Calculated properties

We ran r2SCAN+rVV10 on elpasolite Cs₂NaLuBr₆ and found that its volume per atom is 34.4 Å^3/atom.